{"formula": "α-gallium nitride", "case": "iron–arsenic defect pair (FeGa–AsN), lowest-energy configuration for each charge state", "xc": "HSE06", "remark": "not checked against measurements", "lowest principal value of the elastic dipole (positive if it expands the crystal) (charge +1, Fermi level at the valence band top) [eV]": 11.0, "middle principal value of the elastic dipole (positive if it expands the crystal) (charge +1, Fermi level at the valence band top) [eV]": 24.1, "highest principal value of the elastic dipole (positive if it expands the crystal) (charge +1, Fermi level at the valence band top) [eV]": 24.1}
{"formula": "zinc-blende aluminum arsenide", "case": "boron in an interstitial position (B_{i}), in the most stable geometry along its diffusion pathway", "xc": "HSE06", "remark": "a rival form or path lies close; not checked against measurements", "lowest principal value of the elastic dipole (positive if it expands the crystal) (charge -1, Fermi level at the valence band top) [eV]": 6.2, "middle principal value of the elastic dipole (positive if it expands the crystal) (charge -1, Fermi level at the valence band top) [eV]": 6.7, "highest principal value of the elastic dipole (positive if it expands the crystal) (charge -1, Fermi level at the valence band top) [eV]": 10.6}
{"formula": "HZO", "sg": "Pc, No. 7", "case": "tungsten–aluminum defect pair (WHf–AlZr), alloy with ordered site occupancies, energetically preferred defect structure taken separately for each charge", "xc": "DD-r2SCAN", "remark": "the supercell may bias an open shell's anisotropy; not checked against measurements", "lowest principal value of the elastic dipole (positive if it expands the crystal) (charge 0) [eV]": -19.1, "middle principal value of the elastic dipole (positive if it expands the crystal) (charge 0) [eV]": -11.3, "highest principal value of the elastic dipole (positive if it expands the crystal) (charge 0) [eV]": -6.5}
{"formula": "monoclinic hafnium oxide", "sg": "P2_1/c, No. 14", "case": "tantalum–indium defect pair (TaHf–InHf), lowest-energy configuration for each charge state", "xc": "HSEsol", "remark": "the supercell may bias an open shell's anisotropy; not checked against measurements", "lowest principal value of the elastic dipole (positive if it expands the crystal) (charge +1, Fermi level at the valence band top) [eV]": -4.1, "middle principal value of the elastic dipole (positive if it expands the crystal) (charge +1, Fermi level at the valence band top) [eV]": -0.2, "highest principal value of the elastic dipole (positive if it expands the crystal) (charge +1, Fermi level at the valence band top) [eV]": 1.7}
{"formula": "c-indium oxide", "case": "nitrogen–gallium defect pair (NO–GaIn), lowest-energy configuration for each charge state", "xc": "DD-r2SCAN", "remark": "not checked against measurements", "lowest principal value of the elastic dipole (positive if it expands the crystal) (charge +1, Fermi level at the valence band top) [eV]": -13.7, "middle principal value of the elastic dipole (positive if it expands the crystal) (charge +1, Fermi level at the valence band top) [eV]": -4.8, "highest principal value of the elastic dipole (positive if it expands the crystal) (charge +1, Fermi level at the valence band top) [eV]": 3.0}
{"formula": "alpha-alumina", "case": "gallium–chlorine defect pair (GaAl–ClO), lowest-energy configuration for each charge state", "xc": "r2SCAN", "remark": "not checked against measurements", "lowest principal value of the elastic dipole (positive if it expands the crystal) (charge +1, Fermi level at the valence band top) [eV]": 15.2, "middle principal value of the elastic dipole (positive if it expands the crystal) (charge +1, Fermi level at the valence band top) [eV]": 20.6, "highest principal value of the elastic dipole (positive if it expands the crystal) (charge +1, Fermi level at the valence band top) [eV]": 32.6}
{"formula": "c-boron nitride", "case": "tin in an interstitial position (Sn_{i}), in the most stable geometry along its diffusion pathway", "xc": "r2SCAN", "remark": "a rival form or path lies close; not checked against measurements", "lowest principal value of the elastic dipole (positive if it expands the crystal) (charge +2, Fermi level at the valence band top) [eV]": 52.3, "middle principal value of the elastic dipole (positive if it expands the crystal) (charge +2, Fermi level at the valence band top) [eV]": 58.1, "highest principal value of the elastic dipole (positive if it expands the crystal) (charge +2, Fermi level at the valence band top) [eV]": 88.6}
{"formula": "low quartz (silica)", "case": "lithium–nitrogen defect pair (Li_{i}–N_{O}), lowest-energy configuration for each charge state", "xc": "DD-r2SCAN", "remark": "not checked against measurements", "lowest principal value of the elastic dipole (positive if it expands the crystal) (charge 0) [eV]": 0.7, "middle principal value of the elastic dipole (positive if it expands the crystal) (charge 0) [eV]": 1.9, "highest principal value of the elastic dipole (positive if it expands the crystal) (charge 0) [eV]": 5.2}
{"formula": "tetragonal zirconium silicate", "sg": "I4_1/amd, No. 141", "case": "nitrogen–lanthanum defect pair (NO–LaZr), lowest-energy configuration for each charge state", "xc": "HSE06", "remark": "the pair may not be bound; the supercell may bias an open shell's anisotropy; not checked against measurements", "lowest principal value of the elastic dipole (positive if it expands the crystal) (charge -1, Fermi level at the valence band top) [eV]": 25.6, "middle principal value of the elastic dipole (positive if it expands the crystal) (charge -1, Fermi level at the valence band top) [eV]": 28.0, "highest principal value of the elastic dipole (positive if it expands the crystal) (charge -1, Fermi level at the valence band top) [eV]": 30.4}
{"formula": "3C-gallium phosphide", "case": "silver atom occupying a gallium lattice site (AgGa), lowest-energy configuration for each charge state", "xc": "DD-r2SCAN", "remark": "not checked against measurements", "lowest principal value of the elastic dipole (positive if it expands the crystal) (charge -1, Fermi level at the valence band top) [eV]": -2.5, "middle principal value of the elastic dipole (positive if it expands the crystal) (charge -1, Fermi level at the valence band top) [eV]": 5.0, "highest principal value of the elastic dipole (positive if it expands the crystal) (charge -1, Fermi level at the valence band top) [eV]": 5.0}
{"formula": "cubic boron arsenide", "case": "nitrogen in an interstitial position (N_{i}), in the most stable geometry along its diffusion pathway", "xc": "PBEsol", "remark": "not checked against measurements", "lowest principal value of the elastic dipole (positive if it expands the crystal) (charge +1, Fermi level at the valence band top) [eV]": 2.7, "middle principal value of the elastic dipole (positive if it expands the crystal) (charge +1, Fermi level at the valence band top) [eV]": 8.3, "highest principal value of the elastic dipole (positive if it expands the crystal) (charge +1, Fermi level at the valence band top) [eV]": 22.4}
{"formula": "w-aluminum nitride", "case": "germanium–calcium defect pair (GeAl–CaAl), lowest-energy configuration for each charge state", "xc": "r2SCAN", "remark": "the pair may not be bound; not checked against measurements", "lowest principal value of the elastic dipole (positive if it expands the crystal) (charge -2, Fermi level at the valence band top) [eV]": 21.1, "middle principal value of the elastic dipole (positive if it expands the crystal) (charge -2, Fermi level at the valence band top) [eV]": 32.4, "highest principal value of the elastic dipole (positive if it expands the crystal) (charge -2, Fermi level at the valence band top) [eV]": 34.0}